Calculated properties

crystal; space group; system; method; remark; result; observed
Ni2Te; P63/mmc, no. 194; -; LDA; -; density of states within about 0.2 eV of the Fermi level 0.808 states/eV per atom; -
FeHf2N; P63/mmc, no. 194; at the lattice parameters of Hf2GaN; PBEsol+SOC; -; "density of states within about 0.2 eV of the Fermi level 0.607 states/eV per atom; largest spin moment on one atom 1.640 μB; largest orbital moment on one atom, in size 0.065 μB"; -
Cu4Ti3Co; P4mm, no. 99; at the lattice parameters of CoNi3Cu4; PBEsol+SOC; -; density of states within about 0.2 eV of the Fermi level 0.961 states/eV per atom; -
PtIrGe2Si2; R-3m, no. 166; biaxial ε∥ = +2.4%, (0001) plane; r2SCAN+rVV10; -; density of states within about 0.2 eV of the Fermi level 0.222 states/eV per atom; -
Sn2Tl4FeSc2; I4/mmm, no. 139; -; AM05; -; "density of states within about 0.2 eV of the Fermi level 0.792 states/eV per atom; largest spin moment on one atom 1.718 μB"; -
Ta3B4; Immm, no. 71; biaxial ε∥ = +2.4%, (001) plane; PBEsol; -; "density of states within about 0.2 eV of the Fermi level 0.281 states/eV per atom; energy relative to the unstrained cell 22.12 meV/atom; mean in-plane stress, positive in tension 14.44 GPa"; -
ZnAg2GeTe4; I-42m, no. 121; -; PBEsol; -; density of states within about 0.2 eV of the Fermi level 0.139 states/eV per atom; -
NbRuNiSi3; R3m; -; PBEsol; -; density of states within about 0.2 eV of the Fermi level 0.450 states/eV per atom; -
Sn2Cu2Ce; I4/mmm, no. 139; -; LDA; -; "density of states within about 0.2 eV of the Fermi level 2.464 states/eV per atom; spin polarisation near the Fermi level 83.69 %; largest spin moment on one atom 0.688 μB"; -
Zr2CoNiPb2; P-4m2; -; r2SCAN+rVV10; -; "density of states within about 0.2 eV of the Fermi level 0.533 states/eV per atom; spin polarisation near the Fermi level -78.61 %; largest spin moment on one atom 1.187 μB"; -
FeNbTi3; C2/m, no. 12; P = 4 GPa; r2SCAN; -; density of states within about 0.2 eV of the Fermi level 0.936 states/eV per atom; -
InCuNi2; P4/mmm, no. 123; -; WC; -; density of states within about 0.2 eV of the Fermi level 0.337 states/eV per atom; -
NiAgRb2F6; Fm-3m, no. 225; -; WC; -; "density of states within about 0.2 eV of the Fermi level 0.147 states/eV per atom; spin polarisation near the Fermi level 99.14 %; largest spin moment on one atom 1.068 μB"; -
Sn2Tl4La3; C2/m, no. 12; -; r2SCAN; -; density of states within about 0.2 eV of the Fermi level 0.305 states/eV per atom; -
Cd4SSe2Te; P4/mmm; -; HSE06; -; density of states within about 0.2 eV of the Fermi level 0.058 states/eV per atom; -
AlIr3; I4/mcm, no. 140; P = 10 GPa; LDA; -; density of states within about 0.2 eV of the Fermi level 0.773 states/eV per atom; -
TaCaBa2O6; C2/m, no. 12; biaxial ε∥ = +1%, (001) plane; r2SCAN; -; "density of states within about 0.2 eV of the Fermi level 0.931 states/eV per atom; energy relative to the unstrained cell 1.368 meV/atom; mean in-plane stress, positive in tension 1.714 GPa"; -
hexagonal Mn3Ge; -; +1.5% axial strain in the [0001] direction; r2SCAN; -; "density of states within about 0.2 eV of the Fermi level 0.736 states/eV per atom; largest spin moment on one atom 3.537 μB; energy relative to the unstrained cell 1.727 meV/atom; uniaxial stress, positive in tension 2.147 GPa"; unstrained Mn3Ge (hexagonal, P63/mmc): ordered moment 2 μB (for Mn, neutron diffraction)
Sr3Al2Ge2; Immm; -2.25% biaxial strain in the (100) plane, other dimensions held; PBEsol; -; "density of states within about 0.2 eV of the Fermi level 0.303 states/eV per atom; energy relative to the unstrained cell 9.816 meV/atom; mean in-plane stress, positive in tension -2.594 GPa"; -
Lu3O; P63/mcm, no. 193; biaxial ε∥ = +1.6%, (10-10) plane; MS-B86bl; -; density of states within about 0.2 eV of the Fermi level 0.882 states/eV per atom; -
La4PtSe3; Cmmm; +0.5% uniaxial strain along [010]; r2SCAN; -; "density of states within about 0.2 eV of the Fermi level 0.662 states/eV per atom; energy relative to the unstrained cell 0.217 meV/atom; uniaxial stress, positive in tension 0.511 GPa"; -
NiCo3Zr2; R-3m, no. 166; biaxial ε∥ = +1.5%, (10-10) plane; LDA; -; density of states within about 0.2 eV of the Fermi level 1.308 states/eV per atom; -
ZnTiLa2As2O2; P-4m2, no. 115; uniaxially strained by +1.5% along [100], zero transverse strain; HSE06; -; "density of states within about 0.2 eV of the Fermi level 0.354 states/eV per atom; energy relative to the unstrained cell 2.059 meV/atom; uniaxial stress, positive in tension 2.318 GPa"; -
MnZrGe; P-62m, no. 189; FM configuration; r2SCAN; -; "density of states within about 0.2 eV of the Fermi level 0.373 states/eV per atom; spin polarisation near the Fermi level -4.31 %; largest spin moment on one atom 3.448 μB"; -
Pd5Co; R32, no. 155; biaxial ε∥ = -3%, (0001) plane; TASK; doubtful: the run may have ended in a false, metastable or unconverged electronic or spin state; "density of states within about 0.2 eV of the Fermi level 1.011 states/eV per atom; spin polarisation near the Fermi level -73.55 %; largest spin moment on one atom 2.358 μB"; -
MnP-type ZrTe; Pnma; at 2 GPa; LAK; -; density of states within about 0.2 eV of the Fermi level 0.375 states/eV per atom; -
palladium disulfide; Pnnm, no. 58; biaxial ε∥ = +1.2%, (100) plane; HSE06; -; density of states within about 0.2 eV of the Fermi level 0.367 states/eV per atom; -
TiNiAgAl; F-43m; -; HSE06; -; "density of states within about 0.2 eV of the Fermi level 0.368 states/eV per atom; mean Fermi velocity 3.404 10⁵ m/s; shear modulus (Hill average) 33.92 GPa; Young's modulus (Hill average) 93.98 GPa; elastic constant C11 215.2 GPa; elastic constant C12 64.01 GPa"; -
FeNiTe; P-3m1; -; SOGGA; -; "density of states within about 0.2 eV of the Fermi level 0.723 states/eV per atom; spin polarisation near the Fermi level -10.15 %; largest spin moment on one atom 2.447 μB; magnetocrystalline anisotropy (positive for an easy axis) 0.022 meV/atom; magnetocrystalline anisotropy per volume (positive for an easy axis) 0.203 MJ/m³; orbital moment of the most magnetic element 0.049 μB"; -
tetragonal IrTi; -; under +3.6% shear between [001] and [100]; r2SCAN+rVV10; -; "density of states within about 0.2 eV of the Fermi level 0.868 states/eV per atom; mean Fermi velocity 4.532 10⁵ m/s; energy relative to the unstrained cell 4.940 meV/atom; shear stress 2.985 GPa"; -
sulphur; I4/mmm, no. 139; P = 1 GPa; r2SCAN+D3(BJ); -; "density of states within about 0.2 eV of the Fermi level 0.305 states/eV per atom; mean Fermi velocity 9.384 10⁵ m/s"; -
Pd5Ti3; P4/mmm, no. 123; -1.2% axial strain in the [100] direction; AM05; -; density of states within about 0.2 eV of the Fermi level 0.720 states/eV per atom; -